We ran GGA-PBEsol on cubic LaTiO₃ in Pm3̄m, no. 221 and found that its formation energy is -3.33 eV/atom. We ran GGA-PBE on Ti₂HfCN₂ in I4/mmm, no. 139 (remark: doubtful: it includes the strain energy of another functional's geometry) and found that its formation energy is -1.38 eV/atom. When RuPtCu₂Al₈ intermetallic in C2, no. 5 is calculated with GGA-PBE, the formation energy is -0.38 eV/atom. We ran MACE-MPA-0 (machine-learned potential) on the yttrium palladium thallium oxide YPdTlO₄ in I4mm, no. 107 and found that its formation energy is -1.61 eV/atom. When the niobium molybdenum tungsten sulfide NbMo₂WS₈ in P6̄m2, no. 187 is calculated with LDA, the formation energy is -1.28 eV/atom. When MgO (Fm-3m) is measured, the formation enthalpy is -143.84 kcal/mol, or -3.1188 eV/atom (fcc, 298 K). We ran GGA-PBE on MgO in Fm-3m and found that its formation energy is -2.73 eV/atom. We ran GGA-PBE on Sn₂SSe in R3̄m, no. 166 and found that its formation energy is -0.41 eV/atom. Experimentally, Na2Si2O5 (phase not stated) has a formation enthalpy of -2470.1 kJ/mol (298.15 K, solution calorimetry). We ran r²SCAN on Na₂Si₂O₅ in P4/mmm, no. 123 (remark: doubtful: it includes the strain energy of another functional's geometry) and found that its formation energy is -2.45 eV/atom. We ran GGA-PBEsol on HfZrTi2Si4 in Pmmm and found that its formation energy is -0.57 eV/atom. We ran MACE-MPA-0 (machine-learned potential) on LiFe₆Ge₃Si in R3m, no. 160 and found that its formation energy is -0.19 eV/atom. When Ni₂Pd₄Ge₂Si in Pm, no. 6 is calculated with GGA-PBE, the formation energy is -0.48 eV/atom. We ran GGA-PBEsol on the hafnium vanadium carbide Hf₄VC₅ in I4/mmm, no. 139 and found that its formation energy is -0.84 eV/atom. When WSbS₃ in P3m1, no. 156 is calculated with rev-vdW-DF2, the formation energy is -0.11 eV/atom. When HfVO4 in Pmn21 is calculated with LDA (remark: doubtful), the formation energy is -3.29 eV/atom. When RbInS2 in I4/mcm is calculated with r²SCAN, the formation energy is -1.16 eV/atom. When Ga₄AsP₃ in P4̄3m, no. 215 is calculated with SCAN (remark: doubtful: it includes the strain energy of another functional's geometry), the formation energy is -0.43 eV/atom.